Computed values

Formula  Case  Theory  Remark  Intensity-weighted mean harmonic frequency [1/cm]
α-cristobalite SiO2(101) with 4.9 single silanols per nm²  band of the Si-O stretch of OH bonded to Si (mixed with the bend of OH bonded to Si; motion of the slab's own bonds; the higher in wavenumber of 2 such; 3 modes per cell) at the reacting site after the step O-H* + HfCp2Me2 → O-Hf(C5H5)2Me* + CH4, 1.6 nm² cell  DFT (PBEsol)  such values missed their lab check in r2SCAN+rVV10; the product may have lower forms  965